Computed values

Compound; Symmetry; Case; Functional; Remark; Heat of formation [eV/atom]; experimental value
monoclinic MgP4 (magnesium tetraphosphide); P2_1/c; -; DFT-HSE06; -; -0.38; -
orthorhombic DySBr; Pmmn; two-dimensional crystal, 1-layer; rVV10; -; -2.09; -
cubic MgScZrIr; F-43m; -; SCAN+rVV10; doubtful: it includes the strain energy of another functional's geometry; -0.59; -
cubic Tl2VF6; Fm-3m; -; DFT-PBEsol; -; -2.36; -
tetragonal K2UO4 (potassium uranate); I4/mmm; -; DFT-PBEsol; -; -2.66; formation enthalpy = -1921.3 kJ/mol, or -2.8447 eV/atom (298 K)
tetragonal LaTa2Ir2; I4/mmm; -; OFR2; doubtful: it includes the strain energy of another functional's geometry; -0.64; -
monoclinic Hf3Ti2S5Se5; Cm; -; DFT-HSE06; doubtful: it includes the strain energy of another functional's geometry; -1.51; -
MgCd2Cl6; C2/m; -; r²SCAN+D4; doubtful: it includes the strain energy of another functional's geometry; -1.65; -
orthorhombic Cd4Hg2SeSTe4; C222; -; DFT-r2SCAN; -; -0.49; -
Cd3ZnS3Se; Cm; -; DFT-HSE06; -; -0.80; -
tetragonal MnSn4TeSe4; I4/m; -; DFT-PBEsol; -; -0.34; -
rhombohedral Co7Pt6; R-3m; -; MACE-MPA-0 (machine-learned potential); -; -0.03; -
CdHg3Se4; P-43m; -; r²SCAN+D4; doubtful: it includes the strain energy of another functional's geometry; -0.35; -
orthorhombic HgZnS2; Pna2_1; -; TM; doubtful: it includes the strain energy of another functional's geometry; -0.44; -
monoclinic Ti2BiSb; P2_1; -; PET-MAD-S 1.6 (machine-learned potential); -; -0.35; -
triclinic Sb2Te2SeS; P-1; -; SOGGA; -; -0.12; -
orthorhombic W2Cr; Cmcm; -; MS-PBEl; doubtful: it includes the strain energy of another functional's geometry; 0.09; -
monoclinic Hf2ZrNbS8; Pm; -; PET-MAD-S 1.6 (machine-learned potential); doubtful: it includes the strain energy of another functional's geometry; -1.65; -
tetragonal HfVGe; P4/nmm; -; MS0; doubtful: it includes the strain energy of another functional's geometry; -0.70; -
monoclinic Rb2SnI6 (rubidium hexaiodostannate); P2_1/c; -; DFT-PBEsol; -; -1.08; -
hexagonal TiCr6P4; P-6m2; -; DFT-r2SCAN; -; -0.40; -
orthorhombic GaTaO4 (gallium tantalate); Pna2_1; -; DFT-r2SCAN; -; -2.68; -
orthorhombic SnSeTe; Pnma; -; DFT-PBEsol; -; -0.21; -
Sr2LaAg6; P6/mmm; -; DFT-r2SCAN; -; -0.27; -
monoclinic Ti2ZrMoSe8; C2/m; -; r²SCAN+rVV10; -; -1.14; -
orthorhombic AuSn; Pnma; -; DFT (LDA); doubtful: it includes the strain energy of another functional's geometry; -0.20; AuSn (hexagonal, P63/mmc): formation enthalpy = -30.5 kJ/mol (298 K)
Sc3GaAlN5; Imm2; -; SCAN+rVV10; doubtful: it includes the strain energy of another functional's geometry; -1.62; -
monoclinic MnTa2S6; C2/m; two-dimensional crystal, 1-layer; SOGGA; doubtful: it includes the strain energy of another functional's geometry; -0.88; -
monoclinic NaLa2TlSe4; P2/m; -; PET-OMat-S (machine-learned potential); -; -1.60; -
tetragonal YSc2Ni3; P4/mmm; -; DFT-PBEsol; -; -0.44; -
monoclinic WMoS2Se2; C2/m; -; SevenNet-l3i5+D3(BJ) (machine-learned potential); -; -0.80; -
tetragonal HfTiCoIn; P4mm; -; PET-OMat-S (machine-learned potential); -; -0.23; -